Computed values

ordered CaHf0.5Zr0.5As2 (No. 10) (on the lattice of Ca2HfZrP4) was studied in r2SCAN meta-GGA, where its ⟨dNN⟩ equals 2.724 angstrom and its mean distance between the arsenic site and the 6 closest atoms equals 2.768 angstrom. Within MACE-MPA-0 (machine-learned potential), Li4 N6 Si1 Sn1 Sr3 (No. 8) is found to have a wavenumber of the lowest-lying optical phonon at the Brillouin zone centre (negative if imaginary) of 61.08 cm-1. Ga1 In1 O7 Zn4 (No. 194) (+3% uniaxial strain along [1-100], other dimensions held) was studied in r²SCAN+D3(BJ)-ATM, where its theoretical electronic band gap equals 1.4 eV. Measurements on Ga1 In1 O7 Zn4 (amorphous) find an optical gap of 2.85 eV (298 K, nominal target composition, film Zn content differs, Tauc plot). Within BEEF-vdW, Al1 Sc2 Zn1 (No. 51) is found to have a volume of 19 A^3/atom.